Computed values

Calculations on TiTa (Pm-3m) with SCAN yield a D(E) averaged from about 0.2 eV below to about 0.2 eV above E_F of 1.897 states/eV per atom and an average Fermi velocity of 3.967 10⁵ m/s.

With PBEsol, we obtain for Ir2NiCuAl4 (Cmmm) a D(E) averaged from about 0.2 eV below to about 0.2 eV above E_F of 0.307 states/eV per atom.

Calculations on Cr3Si-type Mo3Pt with r2SCAN (remark: doubtful: the average over energy may be far from the value at the Fermi level itself, and can even change the other way) yield a D(E) averaged from about 0.2 eV below to about 0.2 eV above E_F of 1.037 states/eV per atom.

Calculations on Zn3Bi2 (Pn-3m) (at 6 GPa) with LDA (VWN) (remark: doubtful) yield a D(E) averaged from about 0.2 eV below to about 0.2 eV above E_F of 0.234 states/eV per atom.

Calculations on CoSe (P63/mmc) with PBEsol yield a D(E) averaged from about 0.2 eV below to about 0.2 eV above E_F of 0.917 states/eV per atom.

With LDA, we obtain for Ta2ReMoP4 (Pmm2) a D(E) averaged from about 0.2 eV below to about 0.2 eV above E_F of 0.507 states/eV per atom.

With LDA, we obtain for Ta3Nb2Ru5 (P4/mmm) (biaxial ε_∥ = -2%, (110) plane) a D(E) averaged from about 0.2 eV below to about 0.2 eV above E_F of 1.016 states/eV per atom.

With r2SCAN, we obtain for Nb a D(E) averaged from about 0.2 eV below to about 0.2 eV above E_F of 1.389 states/eV per atom and an average Fermi velocity of 6.081 10⁵ m/s.

Calculations on high-temperature tetragonal La2CuO4 with LDA (remark: doubtful) yield a D(E) averaged from about 0.2 eV below to about 0.2 eV above E_F of 0.135 states/eV per atom.

With PBEsol, we obtain for AgInBi2 (Immm) a D(E) averaged from about 0.2 eV below to about 0.2 eV above E_F of 0.491 states/eV per atom and an average Fermi velocity of 8.588 10⁵ m/s.

With r2SCAN, we obtain for C54 TiGe2 (+1.8% shear deformation between [010] and [001]) a D(E) averaged from about 0.2 eV below to about 0.2 eV above E_F of 0.328 states/eV per atom.

With vdW-DF, we obtain for MnPtNi2 (R-3m) (remark: not the ground state) a D(E) averaged from about 0.2 eV below to about 0.2 eV above E_F of 1.126 states/eV per atom, an average Fermi velocity of 2.804 10⁵ m/s, a spin polarisation near the Fermi level of -41.24 % and a largest on-site spin moment of 3.374 Bohr magnetons.

With PBEsol, we obtain for an isolated sheet of HfZrSe3Te (ε_biax = -0.5% in plane) (remark: doubtful) a D(E) averaged from about 0.2 eV below to about 0.2 eV above E_F of 0.152 states/eV per atom.

Calculations on Os (P63/mmc) (at 5 GPa) with PBEsol yield a D(E) averaged from about 0.2 eV below to about 0.2 eV above E_F of 0.581 states/eV per atom, an average Fermi velocity of 8.090 10⁵ m/s and a melting temperature of 3545 K. In experiments on Os (hcp, P63/mmc) at ambient pressure, the melting point is 3327 K.

Calculations on Ni2In3 (P-3m1) with LDA yield a D(E) averaged from about 0.2 eV below to about 0.2 eV above E_F of 0.349 states/eV per atom.

Calculations on AgSn (P63/mmc) with PBE yield a D(E) averaged from about 0.2 eV below to about 0.2 eV above E_F of 0.374 states/eV per atom and an average Fermi velocity of 11.09 10⁵ m/s.